First-principles data

Calculations on one Ru adatom on strained Cu(100) (εxx = εyy = +3%) with RPBE (remark: the same calculation in r2SCAN+rVV10 missed its lab check on metal adatoms; the adatom is metastable, as it's lower once it enters or rearranges the surface) yield an adsorption energy from the free atom (negative if bound) of -3.283 eV.
Calculations on Ru(C2H5)F4* + H* → RuF4* + C2H6* on Al-terminated RuAl(100) with optB88-vdW//rev-vdW-DF2 (remark: this method puts whole depositions too far uphill) yield a reaction energy (each species adsorbed separately) of -0.20 eV.
With optB88-vdW//rev-vdW-DF2, we obtain for the reaction Co(acac)3* → Co(CH3C(O)CHC(CH2)O)(acac)2* + H* on Si-terminated CoSi2(111) (acac: acetylacetonate) (remark: this method puts whole depositions too far uphill) a reaction energy (each species adsorbed separately) of -0.91 eV.
With optB88-vdW//rev-vdW-DF2, we obtain for the reaction CH3NHCH* → CH3NHC* + H* on Ni(111) (remark: the same calculation in rev-vdW-DF2 missed its lab check) an activation barrier from the adsorbed reactant of 0.23 eV.
With HSE06 hybrid DFT, we obtain for O_i in a-In-Ga-Zn-O (In:Ga:Zn = 3:1:1) (at a site where it rests at charge 0 as a peroxide ion, with O bonded to Zn at 1.96 Å, In at 2.22 Å, In at 2.26 Å, and O bonded to Ga at 2.03 Å, Zn at 2.05 Å, In at 2.59 Å) (remark: a learned potential made the glass; not checked against measurements, and a related check on crystals missed; a single hole may be bound too weakly; one site in one model; a lower form of another sort isn't counted) a transition level below conduction band (0/-1) of 0.54 eV, a transition level below conduction band (-1/-2) of 1.17 eV, a transition level above valence band (0/-1) of 1.68 eV and a transition level above valence band (-1/-2) of 1.05 eV.
With r²SCAN on r²SCAN+rVV10 geometries, we obtain for an F atom (in C2F3O2; bonded to C; one of 3 alike) of reacted CF3COOH (split into C2F3O2 (on Si) and H (on O)) on dried a-SiO2 slab with a free OH coverage of 1.4 nm⁻² and strained Si exposed at the surface (0.69 nm⁻² coverage) (remark: one small patch, and a learned potential made the glass; the surface is metastable, as it has a lower form; other products may be lower) a Bader charge of F (ground state) of -0.66 e, a Bader charge of F (with the core hole, counting its charge) of 0.08 e and an adsorbate's gain of Bader electrons with the core hole (which overstates the charge transfer) of 0.06.
Calculations on CF2 on the fully Si–H terminated Si(110) surface (molecular adsorption, coverage 0.80 nm⁻²) with ωB97M-V//r²SCAN+rVV10 (remark: not checked against measurements; at best metastable, as a reacted form is lower in r2SCAN+rVV10; a bond of the surface opens) yield an adsorption energy (negative if bound) of 0.10 eV.
Calculations on the gas-phase reaction Pb(NEtMe)2 → Pb(NEtMe) + NEtMe with r²SCAN-D4//PBE0-D3(BJ) (remark: not checked against measurements) yield a bond dissociation enthalpy at 298 K of 171.6 kJ/mol.
With optB88-vdW//rev-vdW-DF2, we obtain for SiBr2Cl2/HfSi(210) (Si termination, lattice parameters b < c < a) (remark: the same calculation in rev-vdW-DF2 missed its lab check on binding energies) a harmonic free energy of adsorption at 10 Pa (200 °C) of 0.37 eV, a harmonic free energy of adsorption at 10 Pa (300 °C) of 0.63 eV and a harmonic free energy of adsorption at 10 Pa (400 °C) of 0.88 eV.
With HSE06 on r²SCAN geometries, we obtain for an In atom (bonded to 5 O; 2.78 Å from the defect) at an O vacancy (charge +2; the missing O was bonded to 2 In, 1 Ga and 1 Zn; nearest metals Zn at 2.0 Å, In at 2.4 Å, Ga at 2.6 Å, In at 2.8 Å and Zn at 3.2 Å) in amorphous InGaZnO4 (cooled at 3 K/ps) (remark: such values missed their lab check, which had only other elements; a learned potential made the glass; the sign means little, as η is near 1) a quadrupole coupling C_Q of ¹¹⁵In of -268 MHz.
Calculations on an isolated AlN(11-20) slab of 10 cation planes built from the P6_3mc wurtzite phase (after adsorption of 4 H2O per 27 Å² on each of the two surfaces) with r²SCAN+rVV10 (remark: not checked against measurements) yield an energy relative to the bulk wurtzite (P63mc) phase and free H2O at 0 K of -396.0 meV per cation.
Calculations on an O atom (neighbours Ga at 1.90 Å (which has 5 O), Ga at 1.96 Å (5 O), Zn at 2.03 Å (4 O), Zn at 2.12 Å (5 O); 2.67 Å from the defect) at interstitial H (charge 0; as H on metal; nearest metals Zn at 1.6 Å, Ga at 2.5 Å, Zn at 2.8 Å, Ga at 3.0 Å and In at 3.2 Å) in non-crystalline In–Ga–Zn oxide with [In]:[Ga]:[Zn] = 1:3:2 with HSE06 on r²SCAN geometries (remark: a learned potential made the glass; the structure isn't a minimum in HSE06; this form is never the stable one in HSE06) yield an isotropic ¹⁷O hyperfine coupling of -29.0 MHz, a principal ¹⁷O hyperfine value (smallest in size) of -13.2 MHz, a principal ¹⁷O hyperfine value (middle in size) of -13.3 MHz and a principal ¹⁷O hyperfine value (largest in size) of -60.5 MHz.
With r²SCAN+rVV10//rev-vdW-DF2, we obtain for SiI2OCH(CH3)2* → CH3CH(CH3)O* + SiI2* on the Si-terminated C49-TiSi2(021) surface (a < c < b) (remark: not checked against measurements; an adsorbate has partly split) a reaction energy (each species adsorbed separately) of -0.53 eV.
Calculations on the P-for-Si substitution at an undercoordinated Si site (three Si–N back bonds, one dangling bond) near the interface in SiO2-capped Si3N4 (z = 6.8 Å into amorphous Si3N4, with z = 0 at interface 1) with TASK (remark: one site in one model; shallow levels aren't counted) yield a stable charge with the Fermi level at the VBM of amorphous Si3N4 of 2 e and a stable charge with the Fermi level at the CBM of amorphous Si3N4 of -2 e.
With scalar-relativistic LDA, we obtain for an isolated neutral K–Au atom pair (lowest state identified, atoms colliding head-on, vs. initial relative kinetic energy) (remark: not checked against measurements) a distance of closest approach (at 1000 eV) of 0.625 Å and a distance of closest approach (at 3000 eV) of 0.441 Å.
Calculations on vacancy-compensated Ca-doped Pca2₁ ZrO2, Ca on 3.12% of cation sites and vacancies on 1.56% of O sites (film orientation (001), biaxial strain -2%, one Zr31CaO63 SQS, switching path: uniform, via Pbcm, oxygen through the cation planes) with DFT-LDA (remark: not checked against measurements) yield a switching barrier of 121.1 meV per formula unit, an energy of the reversed state relative to the start, with the dopants left in place of -0.1 meV per formula unit and a spontaneous polarization (half the charge switched along c) of 65.6 μC/cm².